Calculated properties

Na1 Si1 [C2/c], (001) slab by r2SCAN+rVV10 => surface energy 0.43 J/m2
N2 O3 Ti3 [Cmcm], (010) slab by r2SCAN+rVV10 => surface energy 1.17 J/m2
Co4 Nb4 Si7 [I4/mmm], (110) slab, without spin polarization by r²SCAN => surface energy 2.44 J/m2
Ga1 Nd1 Sb2 [I4̄2d], (112) slab by r2SCAN+rVV10 => surface energy 0.87 J/m2